First-principles data

r²SCAN+rVV10 gives LuAg3Br6 in P321, #150 a ρ of 6.00 g/cm^3, a formation energy with respect to competing phases of 26 meV per atom and a cohesive energy (E_coh) of 3.36 eV per atom.
DFT (r2SCAN) predicts that CaCu2ZnO4 in P42/mmc, #131 has a magnetic moment per atom of 0.00 μB per atom.
r²SCAN+U gives CuMoF5 in C2/c, #15 a calculated band gap of 1.21 eV.
PBE0 predicts that RbLiCl2 in P3121, #152 has a magnetic moment per atom of 0.00 μB per atom.